Calculated properties

compound, case, functional, remark, result
bond scission in Ta(CH₃)₃Cl₂* yielding Ta(CH₃)₃Cl* + Cl* on Al-terminated Al₃Ta(110) after adsorption of an additional 17.2 Al atoms nm⁻², 1.4 nm² cell, harmonic transition-state theory on RPBE//rev-vdW-DF2, "may be too fast, as any rise to the separated fragments isn't counted", log10 of the reaction probability per collision from the gas (300 °C) -13.4
reaction MoF₅* → MoF₄* + F* on Si-terminated tetragonal MoSi₂(112) precovered with 3.2 N(CH₃)₂ per nm², 1.24 nm² cell, harmonic transition-state theory on optB88-vdW//rev-vdW-DF2, "the same calculation in rev-vdW-DF2 missed its lab check on clean surfaces' barriers; no saddle, as the path falls straight to the products; may be too fast, as any rise to the separated fragments isn't counted; further bonds break past the saddle", "log10 of the reaction probability per collision from the gas (300 °C, if the layer doesn't block it) 0.0"
"Al(CH₃)₂Cl* → Al(CH₃)₂* + Cl* on Br-precovered, Al-terminated Al₃Ti(110) (8.6 Br/nm²)", 1.4 nm² cell, harmonic transition-state theory on r2SCAN+rVV10//rev-vdW-DF2, "the same calculation in rev-vdW-DF2 missed its lab check on clean surfaces' barriers; the layer has a lower arrangement that the search missed; the surface itself rearranges; counts from the reactant's rearranged layer; the top may be too high, as its layer is in a higher form than the reactant's; may include a further rebuilding of the surface; may be too fast, as any rise to the separated fragments isn't counted", "log10 of the reaction probability per collision from the gas (300 °C, if the layer doesn't block it) -16.5"
reaction (CH₃)₂NNH₂* → N(CH₃)₂* + NH₂* on Ru(0001) precovered with 1.3 PhEt per nm², "1.59 nm² cell, PhEt: ethylbenzene", harmonic transition-state theory on rev-vdW-DF2, "this method missed its lab check on clean surfaces' barriers; any barrier to entering the layer is left out; may be too fast, as any rise to the separated fragments isn't counted", "log10 of the reaction probability per collision from the gas (300 °C, if the layer doesn't block it) 0.0"
reaction Rh(C2H4)2(Cp)* → Rh(C2H4)2* + (Cp)* on Rh(211) precovered with 1.7 (Cp) per nm², 1.78 nm² cell, harmonic transition-state theory on r2SCAN+rVV10//rev-vdW-DF2, "the same calculation in rev-vdW-DF2 missed its lab check on clean surfaces' barriers; the saddle has no imaginary mode on a rigid slab; the search may have missed a lower arrangement of the layer; the saddle is mainly another motion than the bond's breaking; the slab's lower magnetic state isn't used; may be too fast, as any rise to the separated fragments isn't counted", "log10 of the reaction probability per collision from the gas (300 °C, if the layer doesn't block it) 0.0"
reaction Ir(MeCp)(cod)* → Ir(cyclo[C(CH2)CHCHCHCH])(cod)* + H* on Ir(211) precovered with 5.5 H per nm², "1.82 nm² cell, cod: 1,5-cyclooctadiene", harmonic transition-state theory on r2SCAN+rVV10//rev-vdW-DF2, "the same calculation in rev-vdW-DF2 missed its lab check on clean surfaces' barriers; the barrier may be far too high, as the path may not begin at the reactant's lowest pose; any barrier to entering the layer is left out; may be too fast, as any rise to the separated fragments isn't counted", "log10 of the reaction probability per collision from the gas (300 °C, if the layer doesn't block it) 0.0"
the reaction SiH(CH3)3* → Si(CH3)3* + H* on Mo(110) precovered with 2.9 (CH3)3CN per nm², 1.75 nm² cell, harmonic transition-state theory on RPBE//rev-vdW-DF2, "any barrier to entering the layer is left out; the saddle is mainly another motion than the bond's breaking; may be too fast, as any rise to the separated fragments isn't counted", "log10 of the reaction probability per collision from the gas (300 °C, if the layer doesn't block it) -25.4"
the reaction SiHCl3* → SiHCl2* + Cl* on Si-terminated tetragonal WSi2(112) precovered with 6.4 Br per nm², 1.24 nm² cell, harmonic transition-state theory on r2SCAN+rVV10//rev-vdW-DF2, "the same calculation in rev-vdW-DF2 missed its lab check on clean surfaces' barriers; the layer has a lower arrangement that the search missed; the barrier may be too high, as the path starts above the reactants' lowest state; the surface itself rearranges; the layer rearranges into a higher form than its reference, and a lower one may exist", "log10 of the reaction probability per collision from the gas (300 °C, if the layer doesn't block it) -20.4"